Computed values

r2SCAN meta-GGA gives MgBeHg₈S₄Se₆ [No. 5] an energy of mixing from MgHg4S2Se3 and BeHg4S2Se3 in the Imm2 structure of -8.583 meV/atom.